Sr2FeTaO6 (space group Fm-3m)
functional: DFT (PBEsol)
magnetic moment per atom: 0.5 μB per atom

K2Li4SbAs (space group Pmm2), +1.5% biaxial strain in the (001) plane
functional: r2SCAN meta-GGA
strong-absorption onset (α = 10 μm⁻¹): 2.499 eV
R(589 nm): 24.66 %
n(589 nm): 2.966
extinction coefficient k at 589 nm: 0.131
n(193 nm): 0.889
extinction coefficient k at 193 nm: 1.486

CaSb2RuO6 (space group R3, rhombohedral), -3% axial strain in the [0001] direction
functional: DFT (PBEsol)
calculated energy band gap: 0.0 eV

Ga8N3Sb5 (space group P3m1, trigonal)
functional: PET-OMAD-S (machine-learned potential)
wavenumber of the lowest-lying optical phonon at the Brillouin zone centre (negative if imaginary): 19.81 cm^-1